formula & space group & case & method & remark & ionization potential (IP) [eV] \\
\hline
Bi$_{3}$SbTe$_{6}$ & Cm & nanosheet, 3 ML & PBE+D4 & doubtful & 4.9 \\
ordered Sn$_{0.5}$Si$_{0.5}$O$_{2}$ & Pmn2$_{1}$ & (100) slab, film thickness 4.5 Å & HSE06+D3(BJ) & doubtful: the cell's symmetry or starting geometry may have kept it from a lower structure & 7.6 \\
LiNH$_{2}$O$_{3}$ & P2$_{1}$/c & nanosheet, 1L & r²SCAN & - & 6.5 \\
TiVO4 & I-4m2 & (100) surface, 3.8 Å film & r²SCAN & - & 5.0 \\
ordered In$_{0.75}$Ga$_{0.25}$Te & I-42m & (100) slab, film thickness 8.3 Å & GGA-PBEsol & - & 5.0 \\
tetragonal lanthanum oxychloride & P4/nmm & (100) slab, film thickness 6.1 Å & GGA-PBEsol & - & 5.4 \\
GeCrTe3 & R-3 & sheet, 2 layers & r2SCAN+D3(BJ) & - & 5.2 \\
Rb$_{5}$H$_{4}$Cl & I4/mmm & (001) slab, film thickness 9.3 Å & GGA-PBE & - & 3.5 \\